DFT results

Crystal, Space group, Case, Method, Remark, Energy relative to the P6/mmm order with 60% unlike pairs [meV/atom]
Ru3GaGe2, P63/mmc, -, r2SCAN+SOC, doubtful: it includes the strain energy of another functional's geometry, 89.12
Pd3InSn2, P6/mmm, P6/mmm atomic arrangement with 30% mixed pairs, r2SCAN-L, doubtful: it includes the strain energy of another functional's geometry, 25.59